Calculated properties

HSEsol predicts that a (0001)-oriented surface of In3Rh2 (P-3m1, #164) (d_slab = 16.4 Å) has an electronic DOS in a window of about ±0.2 eV centered on the Fermi energy of 0.404 states/eV per atom. HSE06+D3(BJ) gives a freestanding sheet of HfSbTe4 (C2/m, #12) (thickness of 2 layers) an electronic DOS in a window of about ±0.2 eV centered on the Fermi energy of 0.321 states/eV per atom. HSE12+SOC predicts that a (110)-oriented surface of Au3Cu2Ge (P4/mmm, #123) (d_slab = 4.4 Å) (remark: doubtful) has an electronic DOS in a window of about ±0.2 eV centered on the Fermi energy of 0.227 states/eV per atom. HISS predicts that Au2LaNi (Cmcm, #63) has an electronic DOS in a window of about ±0.2 eV centered on the Fermi energy of 0.370 states/eV per atom.